PtSnSe₄ (P2/m, monoclinic), nanosheet, 4-layer stack by LDA => calculated E_gap 0.2 eV
TaLi₂SbO₆ (R3, rhombohedral) by PBEsol => a-axis length 5.141 Å, lattice constant c 13.69 Å